Simulation summary

r2SCAN meta-GGA run on Mg3Ru2PdSn3 [P-62m] finished: mean Bader charge (Mg) = 1.58 e, mean Bader charge (Ru) = -1.19 e, mean Bader charge (Pd) = -1.87 e, mean Bader charge (Sn) = -0.16 e